First-principles data

When an O atom (bonded to 1 In and 2 Ga; 1.79 Å from the defect) at interstitial H (charge +1; as a hydroxyl; nearest metals In at 2.4 Å, Zn at 2.5 Å, Zn at 2.6 Å, In at 2.6 Å and Ga at 2.7 Å) in non-crystalline InGaZnO4 is calculated with r²SCAN (remark: not checked against measurements; a learned potential made the glass; without the cell's charged background, about 0.2 eV higher per unit of positive charge; with the core hole its sign may differ), the O 1s binding energy shift without final-state effects, relative to the O average in the defect-free film is 0.41 eV and the initial-state ΔBE(O 1s) vs. the same atom without the defect is 0.40 eV.

When one B atom filling a single Zr vacancy 4.6 Å beneath the Si-terminated (021) facet of ZrSi2 (axes c < a < b, B relaxes off the site) is calculated with rev-vdW-DF2 (remark: a host atom moved far off its site; metastable, as the impurity lies lower away from the site), the B height above the topmost atoms of the clean surface is -4.07 Å, the off-centre displacement of the boron atom is 1.16 Å, the distance from the boron atom to its nearest silicon neighbor is 1.98 Å, the QTAIM charge of B is -1.52 e and the maximum host-atom displacement is 1.28 Å.

When interstitial O in alpha-quartz SiO2 (P3221) (net spin 1 μB at charge +1 and 0 μB at charge 0, in a metastable form at charge +1) is calculated with HSE06 (remark: such energies were too low in their lab check), the vertical photoluminescence energy for electron capture at charge +1 is 4.77 eV and the optical ionization energy (vertical) for hole detrapping from charge +1 is 3.06 eV.

We ran optB88-vdW on rev-vdW-DF2 geometries on an ordered monolayer of the carboxylic acid C12H24O3 (R-COOH → RCOO* + H*, R = 11-hydroxyundecyl, H* on a surface anion) on pristine (-111) facet of monoclinic-phase HfO2 (remark: not checked against measurements; a small difference, which magnifies errors) and found that its ΔE per added molecule (2.29 → 4.58 molecules/nm², ΔE < 0 favorable) is -3.2 eV.

When a Ga atom (neighbours O at 1.81, 1.86, 1.87 and 1.89 Å; nearest metal Ga at 2.89 Å; 4.01 Å from the defect) at an O vacancy (charge +1; the missing O was bonded to 3 Ga; nearest metals Ga at 1.2 Å, Ga at 1.8 Å, Ga at 3.3 Å, Ga at 3.6 Å and Ga at 3.6 Å) in amorphous In-Ga-O with In:Ga = 1:5 is calculated with LAK on r²SCAN geometries (remark: not checked against measurements; a learned potential made the glass; the isotropic part lacks core polarization; this form is never the stable one in HSE06), the isotropic average Tr(A)/3 of the ⁶⁹Ga hyperfine tensor is 382 MHz, the ⁶⁹Ga principal hyperfine coupling (smallest in magnitude) is 369 MHz, the intermediate-magnitude ⁶⁹Ga A-tensor principal component is 369 MHz and the gallium-69 principal hyperfine parameter A of largest magnitude is 406 MHz.

When CH3C(CH)OH* → CH3C(C)OH* + H* on Ir(111) is calculated with optB88-vdW//rev-vdW-DF2 (remark: not checked against measurements), the ΔE_rxn (species adsorbed separately) is -0.59 eV.

When a surface Zn atom (bonded to 2 O, and to N of the adsorbate; 0.2 Å above the adsorbate-free surface's top heavy atom) beside the adsorbed product of the step Hf(NMe2)4 → Hf(NMe2)3* + NMe2* on pristine (10-10)-oriented slab of wurtzite-phase ZnO (at a coverage of 0.75/nm²) is calculated with HSE06 ΔSCF on r²SCAN+rVV10 geometries (remark: its lab check passed, but had no case like this; its calibration, in a metal, may not carry over; the product may have lower forms), the zinc 2p3/2 ionisation energy referred to the adsorbate-free surface's vacuum level after calibration against a single measured line is 1026.47 eV.

We ran DD-PBE0 on HSE06 geometries on a H–C defect pair (H_i–C_O) in alpha-Al2O3 (charge 0, spin 1/2, about C1 symmetry, nucleus: C with 1 H at 1.09 Å and 4 Al at 1.96 to 2.08 Å, part of the defect and with the most spin) and found that its A_iso(¹³C) is 51.3 MHz, its dipolar ¹³C hyperfine coupling constant T (A∥ = a_iso + 2T) is 67.9 MHz and its local spin population from Voronoi analysis is 0.664 electrons.

When Br/Al(111) with 1.2 Br atoms nm⁻² adsorbed on the originally clean surface (0.83 nm² surface cell) is calculated with rev-vdW-DF2//r²SCAN+rVV10 (remark: r2SCAN+rVV10 missed its lab check on level shifts), the electronic work function is 4.85 eV and the work function shift with respect to the unmodified surface is 0.61 eV.

We ran r²SCAN+rVV10 on the reaction SiH4(g) → SiH3* + H* (dissociative adsorption; SiH3 goes to the P atom and H to the In atom) at the two atoms of one dimer (bare In and bare P) on mixed-dimer (2×4) reconstruction of clean InP(001) (2.77 nm² surface cell) and found that its zero-point vibrational contribution to the activation energy out of the adsorbed precursor state is -0.04 eV, its zero-point energy correction to the transition-state energy relative to the separated reactants is 0.00 eV, its zero-point energy correction to the adsorption energy before reaction is 0.04 eV and its ZPE contribution to the overall reaction energy, from the separated reactants to the product is 0.00 eV.

When Mo(111) with adsorbed CH3O is calculated with RPBE//rev-vdW-DF2 (remark: the same calculation in rev-vdW-DF2 missed its lab check), the formation energy (gas-phase references: CH4, H2O, H2) is 0.44 eV.

We ran GGA-PBEsol on an I-for-C substitution (I_C) in 3C-SiC (charge state +3) (remark: from a small supercell, whose images affect the defect strongly) and found that its diagonal element of the isotropic on-site force-constant matrix of I is 19.0 eV/Å².